First-principles data

LDA run on Ga₂Si₂O₇ (C2/m), on the lattice of In2Si2O7 finished: theoretical minimum direct band gap = 1.970 eV